Simulation summary

crystal	space group	functional	largest spin moment within a sphere [μB]
Ra3PuSe7	Imm2, orthorhombic	r2SCAN+rVV10	4.28
Fe2SbTe3	Pm, monoclinic	DFT (r2SCAN)	1.45